With r2SCAN+rVV10, we obtain for hexagonal AlZr<sub>3</sub>N<sub>2</sub> (10-11) (P6<sub>3</sub>/mmc, #194) (remark: perhaps lowered by a distortion) a surface energy of 2.0 J/m².